Simulation summary

At the r2SCAN meta-GGA level, Nb₃Ag₂ in No. 194 shows a calculated E_gap of 0.00 eV.
According to MACE-MPA-0 (machine-learned potential), MnNi7 in P4/mmm has a Voigt–Reuss–Hill shear modulus of 95.78 GPa, a Young's modulus E in the Hill approximation of 247.5 GPa, a highest zone-center phonon frequency of the computed cell of 284.1 cm-1, a polycrystalline Poisson's ratio ν (Hill average) of 0.292, a v_L (polycrystal) of 6.134 km s⁻¹ and a polycrystalline transverse sound velocity of 3.326 km s⁻¹.